r2SCAN+rVV10 run on lutetium-doped zinc blende Al₀.₆₇Sc₀.₃₃N, 2.08 at.% on the cation sublattice, zero stress, one Al₃₁Sc₁₆LuN₄₈ special quasirandom structure (SQS) (remark: not checked against measurements) finished: energy referenced to the wurtzite polymorph = 110.4 meV per formula unit
LC-ωPBE-D3(BJ)/SMD//B3LYP-D4 run on cleavage of the Si–O bond in the Ti silicate model cluster Si(OH)₃-OTi(OH)₃ by aqueous HF in the presence of H₃O⁺, 3 extra explicit H2O, [preassociated etchant] = 1 M, associative mechanism (remark: this method missed its lab check; includes the metal's uptake of water; the metal may hold too few waters; forms with a further bridge, which can be much lower, were left out) finished: Gibbs energy of the third reaction intermediate (adduct) minus the summed Gibbs energies of the individual reactants at 25 °C = 25.1 kJ/mol, free energy of the fourth transition state (Si–O bond breaking with hydrogen transfer) with respect to the isolated reactants at 25 °C = 42.3 kJ/mol, free energy of the product complex with respect to the isolated reactants at 25 °C = 8.0 kJ/mol
r2SCAN run on sigma-5 (210)[001] symmetric tilt grain boundary in fcc Cu with Ti impurity, substitutional at the most compressed Cu site, one solute per 0.86 nm² (remark: this method missed its lab check) finished: energy change on moving the solute from a substitutional site in bulk Cu to the segregation site = 0.01 eV
HSE06 ΔSCF on r2SCAN geometries run on amorphous In-Ga-Zn-O (In:Ga:Zn = 2:2:1), O atom (neighbours Ga at 1.95 Å (which has 5 O), Ga at 2.05 Å (5 O), In at 2.19 Å (5 O), In at 2.29 Å (6 O)), non-defective cell, melt-quench realization 7 (remark: not checked against measurements; a learned potential made the glass) finished: ΔBE(O 1s) relative to the O mean in the defect-free film = -0.15 eV
one-shot HSE06 on r2SCAN+rVV10 orbitals and geometries run on C2/m β-Ga₂O₃ as a free-standing (001) film of 6 cation layers, 1 NH₃ adsorbed per side per 37 Å², (2×1) surface unit cell, indices of the 12.2 × 3.0 × 5.8 Å bulk cell (remark: not checked against measurements; sensitive to the arrangement of H; the k-mesh can miss a band edge) finished: IP (average of both sides) = 7.12 eV, EA (average of both surfaces) = 3.22 eV, computed VBM–CBM gap (counting any surface states) = 3.90 eV
r2SCAN run on Cl on the Ni site at the Σ11 (113)[11̄0] symmetric tilt grain boundary in fluorite NiSi₂, solute coverage of one atom per 0.72 nm² (remark: not checked against measurements) finished: Rice-Wang change in work of separation per solute atom, solute at its most stable site on either fracture surface (negative if embrittling) = -3.58 eV, Δ(2γ_int), solute at its most stable site on either fracture surface = -0.79 J/m2, free-surface segregation energy ΔE_seg^FS in NiSi₂, relative to the solute on a substitutional bulk site, for the most stable site on either fracture surface (negative = segregation favored) = -6.19 eV
r2SCAN+rVV10 run on RuAl(110) slab, initially bare, with I surface coverage of 1.0 atoms per square nanometre, simulation cell with a 1.00 nm² cross-section parallel to the surface (remark: its electronic state is in doubt; r2SCAN+rVV10's magnetism here may be an artefact) finished: number of back bonds broken in the simulation cell = 0.0
LAK on r2SCAN geometries run on amorphous In-Ga-Zn oxide (In:Ga:Zn = 1:2:1), O atom (bonded to 2 Ga and 1 Zn; to 2 Ga and 2 Zn without the defect; 3.64 Å from the defect) at an O vacancy holding two H (charge 0; as two H on metals; the missing O was bonded to 1 In, 2 Ga and 1 Zn; nearest metals Ga at 1.8 Å, Ga at 2.1 Å, In at 2.1 Å, Zn at 2.6 Å and Zn at 3.6 Å) (remark: such values missed their lab check; a learned potential made the glass) finished: nuclear quadrupole coupling constant C_Q of ¹⁷O = 3.49 MHz
scalar-relativistic PBE0 run on isolated neutral Co–Co atom pair, lowest-energy electronic solution found, vs. two non-interacting atoms (remark: not checked against measurements) finished: energy relative to the separated atoms at R = 1.2 Å = 22.32 eV, energy relative to the separated atoms at R = 1.3 Å = 13.07 eV, energy relative to the separated atoms at R = 1.4 Å = 7.851 eV, energy relative to the separated atoms at R = 1.5 Å = 4.271 eV, energy relative to the separated atoms at R = 1.6 Å = 2.210 eV, energy relative to the separated atoms at R = 1.8 Å = 0.168 eV
rev-vdW-DF2 run on As in place of one Si atom 1.9 Å below the Si-terminated TaSi2(10-12) surface (remark: this method missed its lab check on pure metals) finished: substitutional impurity formation energy (μ_As set by gaseous AsH₃ minus 3/2 H₂, μ_Si by bulk solid Si) = -0.50 eV, segregation energy relative to the equivalent site 4.2 Å below the surface (negative if this site is favored) = -0.13 eV
scalar-relativistic r2SCAN run on an isolated pair of neutral W and Tl atoms, lowest electronic state found, spin-unrestricted finished: total spin squared ⟨S²⟩ at an interatomic distance of 1 Å = 0.96, total spin squared ⟨S²⟩ at an interatomic distance of 1.1 Å = 3.76, total spin squared ⟨S²⟩ at an interatomic distance of 1.2 Å = 3.76, total spin squared ⟨S²⟩ at an interatomic distance of 1.3 Å = 3.76, total spin squared ⟨S²⟩ at an interatomic distance of 1.4 Å = 3.79, total spin squared ⟨S²⟩ at an interatomic distance of 1.5 Å = 4.02
RPBE//rev-vdW-DF2 run on reaction MoF₆* + Si* → MoF₅* + SiF* on Mo(110) precovered with 10.7 Si per nm², 1.12 nm² of surface per periodic cell (remark: the surface itself rearranges; only an estimate, as no saddle converged; the clean surface's value is doubtful; further bonds break past the saddle) finished: coverage-induced shift of the transition-state energy from its clean-surface value, both relative to the gas phase = 0.69 eV
PBE0-D3(BJ)//ωB97X-D3(BJ) run on the gas-phase dissociative electron attachment e⁻ + MoO2H → Mo(O)H⁻ + O (remark: not checked against measurements; a ground state's spin is unsure) finished: thermochemical threshold at 0 K = 5.03 eV
ωB97M-V//ωB97X-D3(BJ) run on GaCl⁻ + OH dissociation channel of gas-phase GaCl(OH)⁻ (remark: not checked against measurements) finished: dissociation energy (T = 0 K) = 4.54 eV
HSE06 on r2SCAN+rVV10 geometries run on a parallel bilayer of WSe2 in AbA BcB stacking, sites lettered from the bottom, anions in capitals, in an applied vertical field D/ε0, positive upward, atoms held fixed (remark: not checked against measurements) finished: computed bandgap at an external field of -2 V/nm = 1.848 eV, computed bandgap at an external field of 0 V/nm = 1.929 eV, computed bandgap at an external field of 2 V/nm = 1.756 eV
PBE0-D3(BJ)//ωB97X-D3(BJ) run on the gas-phase dissociative ionization e⁻ + ZnMe(nBu) → ZnMe⁺ + nBu + 2 e⁻ (remark: not checked against measurements) finished: thermochemical threshold at 0 K = 10.10 eV
HSE06 on r2SCAN geometries run on amorphous In-Ga-Zn oxide (In:Ga:Zn = 3:1:2), In atom (bonded to 6 O; 3.67 Å from the defect) at interstitial H (charge -1; as H on metal; nearest metals In at 1.8 Å, Ga at 2.2 Å, Zn at 2.3 Å, In at 3.1 Å and In at 3.3 Å) (remark: such values missed their lab check, which had only other elements; a learned potential made the glass; usually not the lowest form at this charge; the sign means little, as η is near 1) finished: ¹¹⁵In NQCC (C_Q) = 203 MHz
ωB97M-V/SMD//B3LYP-D4 with 12 explicit outer waters run on aqueous [Zn(C6H5O2)(H2O)4]⁺, octahedral, singlet, ligand bound by 1 phenolic O and 1 phenolic OH, protonated at coordinated phenolic O; ligand, in any protonation state: catecholate finished: sum of IAO charges on the outer-shell water molecules = 0.30 e
PBEsol run on indium-doped zinc blende Al₀.₆₇Sc₀.₃₃N, 12.5 at.% on the cation sublattice, zero stress, one Al₂₆Sc₁₆In₆N₄₈ special quasirandom structure (SQS) (remark: not checked against measurements) finished: energy referenced to the wurtzite polymorph = 87.3 meV per formula unit
CCSD(T)//ωB97X-D3(BJ) run on gas-phase reaction Si(CH3)3(N(CH3)2) + SiH(NH2)3 → SiH(CH3)3 + Si(NH2)3(N(CH3)2), second reactant: a molecular model of a hydride on nitride; surface modeled: silicon nitride (remark: not checked against measurements) finished: heat of reaction ΔH at 298 K = -14.4 kJ/mol
PBEsol run on hydroxylated WZ ZnO(101̄0) (per nm²: 3.0 terminal OH, 3.0 μ-OH, 3.0 H₂O), band of the Zn-O stretch of OH bonded to Zn (mixed with the torsion of OH bonded to Zn; 4 modes per cell), cell covering 1.3 square nanometres (remark: such values missed their lab check in r2SCAN+rVV10) finished: harmonic freq. (intensity-weighted avg.) = 466 cm⁻¹
r2SCAN run on InGaZnO₄ with an amorphous structure, Ga atom (bonded to 4 O; 2.60 Å from the defect) at an O vacancy (charge 0; the missing O was bonded to 1 In, 1 Ga and 1 Zn; nearest metals Zn at 1.6 Å, Ga at 1.9 Å, In at 1.9 Å, Ga at 2.6 Å and Ga at 3.0 Å) (remark: not checked against measurements; a learned potential made the glass; with the core hole its sign may differ) finished: ΔE_B(Ga 1s, initial state) with respect to the pristine-film Ga average = -0.26 eV, Ga 1s binding energy shift in the initial-state approximation, relative to the same atom without the defect = -0.21 eV
r2SCAN run on an O vacancy near the interface of amorphous Al2O3 on amorphous In3GaZn2O8, 0.4 Å into the amorphous Al2O3 from interface 1 (remark: one site in one model; one charge is only metastable; a lower structure may be missing; the same calculation in HSE06 missed its lab check) finished: (+2/0) charge transition level above the VBM of amorphous In₃GaZn₂O₈ = 3.06 eV
PBE0-D3(BJ)//ωB97X-D3(BJ) run on the gas-phase dissociative ionization e⁻ + CH3CF3 → CF3CH2⁺ (rearranged) + H + 2 e⁻, parent molecule: 1,1,1-trifluoroethane finished: thermochemical threshold at 0 K = 13.29 eV
HSE06 (partly with r2SCAN force constants) + T-matrix and Boltzmann transport run on silicon, Er at a substitutional site (ErSi), charge state -1, off-center Er, free-carrier scattering neglected, defect concentration 1×10²⁰ cm⁻³ (remark: the same calculation in r2SCAN missed its lab check on dopants that give free carriers; from a small supercell, whose images affect the defect strongly; rough, as an atom is too loosely held to be harmonic) finished: mean inverse phonon lifetime at 1 THz from the defect mass difference alone = 0.83 ns⁻¹, mean inverse phonon lifetime at 1.5 THz from the defect mass difference alone = 6.7 ns⁻¹, mean inverse phonon lifetime at 2 THz from the defect mass difference alone = 56 ns⁻¹, mean inverse phonon lifetime at 3 THz from the defect mass difference alone = 220 ns⁻¹, mean inverse phonon lifetime at 4 THz from the defect mass difference alone = 80 ns⁻¹, mean inverse phonon lifetime at 6 THz from the defect mass difference alone = 70 ns⁻¹
r2SCAN-D4//ωB97X-D3(BJ) run on gas-phase EI fragmentation IrOCl + e⁻ → [IrCl]⁺ + O + 2e⁻ (remark: not checked against measurements) finished: thermochemical threshold at 0 K = 14.59 eV
PBE0-D3(BJ)//ωB97X-D3(BJ) run on gas-phase dissociative ionization e⁻ + IrCp(cod) → IrCp⁺ + cod + 2 e⁻, cod: 1,5-cyclooctadiene (remark: not checked against measurements) finished: thermochemical threshold at 0 K = 11.76 eV
ωB97M-V/C-PCM//B3LYP-D4 run on Ge–O bond breaking by H₃PO₄(aq) in the oxide of SiGe modeled as a Ge(OH)₃-OSiH₃ cluster, extra explicit waters: 3, etchant: 1 M, mechanism: associative (remark: this method missed its lab check; in ωB97M-V/SMD it lies below a neighboring minimum, so is no barrier from that side) finished: relative Gibbs energy of TS3 (Ge-O scission, 25 °C, separated reactants = 0) = 29.3 kJ/mol
ωB97M-V//ωB97X-D3(BJ) run on gaseous Zr(iPr)Cl3, name: trichloro(isopropyl)zirconium (remark: not checked against measurements) finished: VIE = 9.29 eV, adiabatic ionization potential = 8.49 eV, vertical electron affinity = 0.67 eV, adiabatic electron affinity (AEA) = 1.24 eV, vertical detachment energy (VDE) of the anion = 1.80 eV
r2SCAN run on Zn at the coincidence-site-lattice (CSL) interface of Cu(111) and trigonal Ta₂N(0001) with Ta termination, substitutional at the most loosely packed Cu site, 0.72 nm² per solute, 13:9 supercell matching, rotation 13.9°, in-plane strain in Ta₂N of -1.2% and -1.2% (remark: not checked against measurements; an idealized interface, with no sites tried inside the Ta2N) finished: energy change on moving the solute from a substitutional site in bulk Cu to the segregation site = 0.03 eV
r2SCAN run on Ti-substituted Pca2₁ Hf₀.₅Zr₀.₅O₂, 6.25% of cation sites, (001) film, 0% biaxial strain, Hf₁₅Zr₁₅Ti₂O₆₄ SQS cell, single domain, axis 1 = long axis, axis 3 ∥ P (fluorite reference) (remark: not checked against measurements) finished: elastic stiffness C44 = 87 GPa, elastic stiffness C55 = 74 GPa, elastic stiffness C66 = 121 GPa
HSE06 (partly with r2SCAN force constants) + T-matrix and Boltzmann transport run on zinc-blende GaAs [F-43m], Co on Ga's site, charge -1, 3 unpaired electrons, no free-carrier scattering (remark: the same calculation in r2SCAN missed its lab check on dopants that give free carriers; the defect's scattering is probably a little low; leaves out scattering by the defect's spin or reorientation; the change in the bonds probably reaches beyond the atoms calculated) finished: threshold defect concentration (10% decrease in lattice thermal conductivity κ_lat, 300 K) = 7.8e+19 cm^-3